CaCdPH in P63mc | r²SCAN | in-plane (ab) hole effective mass 0.73 m₀ | effective mass of holes in the c direction 0.52 m₀
Sc2(SeO4)3 in P21/c | r²SCAN | hole mass along the b-axis 8.4 m₀ | hole effective mass at 20° from the normal to the bc plane 9.7 m₀ | effective mass of holes in the [101̄] direction 45 m₀
RTA (RbTiO(AsO₄)) | r²SCAN | effective mass of holes in the c direction 3.4 m₀ | hole effective mass along the a axis 7.3 m₀ | hole mass along the b-axis 9.3 m₀
RbTiI₃ in P1 | r²SCAN+U+rVV10 | hole effective mass along the a axis 2.0 m₀
AgTeO₂(NO₃) in Pbcn | r²SCAN | hole effective mass along the a axis 1.4 m₀ | effective mass of holes in the c direction 5.8 m₀
CoFeSe₂ in P4̄m2 | r²SCAN+rVV10 | in-plane (ab) hole effective mass 1.2 m₀ | effective mass of holes in the c direction 1.8 m₀
SrPa₂PuO₈ in I4̄m2 | r²SCAN | in-plane (ab) hole effective mass 1.7 m₀ | effective mass of holes in the c direction 26 m₀
Li₃FeO₄ in P2/c | r²SCAN+U | hole mass along the b-axis 1.7 m₀ | effective mass of holes in the [101] direction 1.9 m₀ | m_h* at 2° from [101̄] 24 m₀
LaHo₃S₆ in P2₁/m | r²SCAN | m_h* at 4° from [101̄] 0.33 m₀ | hole mass along the b-axis 1.2 m₀ | m_h* at 5° from [101] 1.7 m₀
KTmCdBr₆ in P3̄1c | r²SCAN+rVV10 | in-plane (ab) hole effective mass 4.2 m₀ | effective mass of holes in the c direction 11 m₀
C₆O₃N₆ in P6₃/m | r²SCAN+rVV10 | effective mass of holes in the c direction 16 m₀
Na₂LaSbS₄ in Imma | r²SCAN | effective mass of holes in the c direction 0.55 m₀ | hole effective mass along the a axis 1.3 m₀ | hole mass along the b-axis 1.5 m₀
C₇H₉BO₃ in P2₁/c | r²SCAN+rVV10 | hole mass along the b-axis 4.7 m₀
Ca₅NbN₅ in Cm | r²SCAN | hole effective mass at 8° from the normal to the bc plane 2.6 m₀ | hole mass along the b-axis 5.5 m₀ | hole eff. mass (8° from c) 7.8 m₀
SrCuAlSe3 in P21/m | r²SCAN | hole mass along the b-axis 0.32 m₀ | hole effective mass at 12° from the normal to the bc plane 4.3 m₀ | hole eff. mass (12° from c) 16 m₀
N₂BrCl in C2/c | r²SCAN+rVV10 | m_h* at 22° from [101] 0.92 m₀ | m_h* at 8° from [101̄] 1.7 m₀
Cs4SrCl6 in R-3c | r²SCAN+rVV10 | in-plane (ab) hole effective mass 20 m₀ | effective mass of holes in the c direction 26 m₀
Bi3SeCl7 in P3m1 | r²SCAN+rVV10 | in-plane (ab) hole effective mass 3.8 m₀ | effective mass of holes in the c direction 13 m₀
K4Ti4OBr12 in C2/m | r²SCAN+U+rVV10 | effective hole mass along a direction 13° from the a axis 4.3 m₀ | valence-band hole effective mass at an angle of 13° to the reciprocal axis c* 6.3 m₀ | hole mass along the b-axis 16 m₀
NbO(PO₄) in P4/n | r²SCAN | in-plane (ab) hole effective mass 3.0 m₀ | effective mass of holes in the c direction 2.0 m₀
Ba₅CaTe₆ in C2/m | r²SCAN+rVV10 | hole mass along the b-axis 0.65 m₀ | hole eff. mass (13° from c) 0.67 m₀ | hole effective mass at 13° from the normal to the bc plane 0.68 m₀
C7H10CuO10 in P-1 | r²SCAN+rVV10 | hole effective mass along the a axis 36 m₀
Cs₃CuCd₂F₉ in C2/m | r²SCAN | hole mass along the b-axis 1.7 m₀ | m_h* at 19° from [101̄] 4.2 m₀
NaTlBr₂ in R3̄m | r²SCAN+rVV10 | in-plane (ab) hole effective mass 1.6 m₀ | effective mass of holes in the c direction 0.37 m₀